[HSE06+D3(BJ)] non-bridging O bonded to one Hf, replaced by F, near the interface of a-HfO2 on single-layer MoS2, at a depth of 2.0 Å in amorphous HfO2 from interface 1 (remark: one site in one model; not checked against measurements): passivation reaction energy (negative if exothermic) exchanging atoms with F2 molecules and O2 molecules (Fermi level at mid-gap of monolayer MoS2) = -3.55 eV